gallium arsenide (F-43m, cubic), interstitial H at the Ga core of the 60° perfect dislocation, Burgers vector 1/2⟨110⟩, line along ⟨110⟩, glide plane (111), core structure: glide set, with a 5/7 ring and a single period, one defect per 16.0 Å of line / DFT-r2SCAN / nearest-neighbour distance of H in the bulk, charge state +1 1.54 Å / Lowdin charge of H, bulk defect in charge state +1 -0.03 e